Computed values

Q: What does r²SCAN+rVV10 give for Ti2Ni3As4 (Pm, no. 6)?
A: The formation energy is -0.66 eV per atom.

Q: What does r²SCAN+U give for Ba2MnF7 (C2/c, no. 15)?
A: The formation energy is -3.67 eV per atom.

Task: estimate the r²SCAN+rVV10 result for Bi2SbTe5 (P-3m1).
Answer: formation energy -0.20 eV per atom

Task: estimate the r²SCAN result for SrNiC (Cm).
Answer: formation energy -0.07 eV per atom

Task: estimate the r²SCAN result for Ti3MnC2 (P63/mmc, no. 194).
Answer: formation energy -0.69 eV per atom

Q: What does HSE06 give for BeV2O6 (P43212)?
A: The formation energy is -2.50 eV per atom.

Task: estimate the r²SCAN+U result for V5O8 (Cc).
Answer: formation energy -2.49 eV per atom

Q: What does r²SCAN give for SrMoSiO6 (Pc, no. 7)?
A: The formation energy is -2.81 eV per atom.

Task: estimate the r²SCAN+rVV10 result for Mg2HgO3 (C2/m, no. 12).
Answer: formation energy -2.15 eV per atom

Q: What does r²SCAN give for Sr3WCr2MnCu2 (Cmcm, no. 63)?
A: The formation energy is 0.09 eV per atom.

Task: estimate the r²SCAN result for BaCo4Pt2 (P42/mnm, no. 136).
Answer: formation energy -0.09 eV per atom

Task: estimate the SCAN result for ScZnIn (F-43m, no. 216).
Answer: formation energy -0.49 eV per atom

Q: What does r²SCAN give for Ca2La3RuPb3 (P63/mcm, no. 193)?
A: The formation energy is -0.66 eV per atom.

Q: What does r²SCAN+rVV10 give for ScInTe2 (R-3m, no. 166)?
A: The formation energy is -0.99 eV per atom.

Q: What does r²SCAN give for ScGeNbO6 (Pna21)?
A: The formation energy is -2.78 eV per atom.

Q: What does r²SCAN give for YCu4In (F-43m, no. 216)?
A: The formation energy is -0.30 eV per atom.

Task: estimate the r²SCAN+rVV10 result for AuSb2O6 (P-1, no. 2).
Answer: formation energy -1.14 eV per atom

Q: What does r²SCAN+U give for Fe3AlO6 (Pna21)?
A: The formation energy is -2.09 eV per atom.

Task: estimate the r²SCAN+rVV10 result for WSbO5 (Pc, no. 7).
Answer: formation energy -1.98 eV per atom

Task: estimate the r²SCAN+rVV10 result for Co2NbTe6 (R3m, no. 160).
Answer: formation energy -0.22 eV per atom

Q: What does r²SCAN give for Mn3SiO8 (C2/m)?
A: The formation energy is -2.21 eV per atom.

Task: estimate the r²SCAN result for CuAuGa2Al2 (P4mm, no. 99).
Answer: formation energy -0.26 eV per atom

Q: What does r²SCAN give for YGa3O6 (P42/nmc, no. 137)?
A: The formation energy is -2.51 eV per atom.

Q: What does r²SCAN+rVV10 give for Al2HfSe5 (R3m, no. 160)?
A: The formation energy is -1.19 eV per atom.